DFT (PBE) gives YBe<sub>2</sub>N<sub>2</sub>Br (11-20) [P-6m2, No. 187] (film 6.3 angstroms in thickness) (remark: doubtful: the cells may differ in a second way, such as a distortion that only some of them made, so their differences needn't come from the stated change) an average nearest-neighbour interatomic distance of 1.824 Å, a height difference between the highest and lowest nuclei in the film of 7.275 Å and a shortest nearest-neighbor distance of 1.595 Å.

HSE03 gives Ta2Nb4AsP5 [Cm] a theoretical gap between the highest occupied and lowest unoccupied levels of 0.081 eV.

DFT (PBEsol) predicts that the (010) surface of Zn2SSe [Pmc21] (6.7 Å film) has an electron affinity of 3.77 eV.

DFT (PBE) gives ThCr2Si2-type Co<sub>2</sub>LaP<sub>2</sub> (101) [I4/mmm, No. 139] (film 7.1 angstroms in thickness) a net spin moment of 0.00 μ_B/atom.

PBE0 predicts that a (110)-oriented surface of cesium lithium chromate (CsLiCrO<sub>4</sub>) [F-43m, No. 216] (film 5.8 angstroms in thickness) (remark: doubtful) has an electron affinity of 1.82 eV.

DFT (PBE) predicts that HfSiC<sub>2</sub> [R3m, No. 160] has an a-axis lattice constant of 3.316 Å, a cell length c of 16.82 Å, a D<sub>calc</sub> of 7.168 g/cm^3, an average nearest-neighbour interatomic distance of 1.979 Å and a shortest nearest-neighbor distance of 1.901 Å.

DFT-LDA gives NiTiSi<sub>4</sub> [R-3m, No. 166] (remark: doubtful: it includes the strain energy of another functional's geometry) a formation energy per atom of -0.42 eV per atom.

DFT (r2SCAN) predicts that a neutral vacancy in diamond cubic tin (supercell size: 32 atoms) has an average outward displacement of the defect's nearest neighbors of -0.539 Å and a largest host-atom relaxation distance of 0.539 Å.

DFT (PBEsol) predicts that Tc<sub>2</sub>KRbO<sub>8</sub> [I-4, No. 82] has a transverse elastic wave velocity in the polycrystal of 1.700 km/s and a θ<sub>D</sub> from elastic constants of 216.8 K.

DFT-LDA gives a gallium atom occupying a tin lattice site in SnSi<sub>3</sub>C<sub>4</sub> [P3m1, No. 156] (at a (0001) biaxial strain of +1.5% (ordered structure's axes), site fraction 1/4) a theoretical widest DOS gap near the Fermi level E<sub>F</sub> of 1.239 eV and a theoretical gap between the highest occupied and lowest unoccupied levels of 0.000 eV.

DFT-LDA gives TiZrC (11-20) [R3m, No. 160] (film 8.0 angstroms in thickness) an electron work function of 3.19 eV.

DFT (PBE) predicts that a (110)-oriented surface of sodium carbide (NaC) [I4<sub>1</sub>/acd, No. 142] (film 4.8 angstroms in thickness) has a specific surface energy of 0.38 J m-2.

DFT (PBE) gives Hg incorporated on the In sublattice (site 1 of 2) in rhombohedral In₂AlGaSb₄ [R3m] (1 in every 8 substituted) an a-axis lattice constant of 4.531 Å, a cell length c of 44.73 Å, a doped-site bond distance d<sub>avg</sub>, averaged over the 4 nearest neighbours of 2.811 Å and a ΔV<sub>atom</sub>/V<sub>atom</sub> of -0.388 %.

HSE03 predicts that a thin film exposing the (100) face of AlVLi<sub>2</sub>O<sub>4</sub> (slab thickness of about 10 Å, indexed in the ordered cell, V atoms nearest the surface replaced with Co) has a valence band maximum below the vacuum level of 4.25 eV.

DFT (r2SCAN) gives rutile germania (001) (film 5.8 angstroms in thickness) (remark: doubtful: it includes the strain energy of another functional's geometry) a specific surface energy of 1.50 J m-2.

MS2 gives In3Ga3As2P3Sb [Pm] (remark: doubtful: it includes the strain energy of another functional's geometry) an energy of mixing ΔE<sub>mix</sub> (reference states: In<sub>3</sub>Ga<sub>3</sub>As<sub>5</sub>Sb and In<sub>3</sub>Ga<sub>3</sub>P<sub>5</sub>Sb, both in space group Pm) of 4.415 meV/atom.

DFT (PBE) predicts that Zn<sub>3</sub>Hg<sub>2</sub>CdSe<sub>6</sub> [Cm, No. 8] has a formation energy per atom of -0.51 eV per atom.

DFT (PBEsol) predicts that Al<sub>3</sub>Ir [Pm-3m, No. 221] has an electronic DOS in a window of about ±0.4 eV centered on the Fermi energy of 0.286 states/eV per atom.

DFT-LDA gives a two-dimensional structure of P-gold monobromide (thickness 1 layer) a valence band maximum below the vacuum level of 5.58 eV.

DFT (r2SCAN) gives SnSiO4 [C2221] an effective mass of electrons of 0.54 m_0.

DFT (r2SCAN) gives a gallium atom occupying a silicon lattice site in Si<sub>4</sub>C<sub>3</sub>Ge [P-43m, No. 215] (1-in-32 replacement) an a-axis lattice constant of 4.666 Å, a doped-site bond distance d<sub>avg</sub>, averaged over the 4 nearest neighbours of 2.145 Å and a ΔV<sub>atom</sub>/V<sub>atom</sub> of 0.333 %.

PET-MAD-S 1.6+D3(BJ) (machine-learned potential) predicts that a neutral S vacancy (site 2 of 5) in Zn6S5Se [P3m1] (36-atom cell, from the pure elements) has an E<sub>form</sub> of 4.25 eV.

DFT (PBE) predicts that a two-dimensional structure of Sn<sub>2</sub>Zr<sub>2</sub>S<sub>4</sub>Te<sub>3</sub>Se has an electronic DOS in a window of about ±0.4 eV centered on the Fermi energy of 0.242 states/eV per atom.

DFT (r2SCAN) predicts that Zn<sub>2</sub>Mg<sub>3</sub>O<sub>5</sub> (010) [Immm, No. 71] (film 4.3 angstroms in thickness) has a valence band maximum below the vacuum level of 5.31 eV.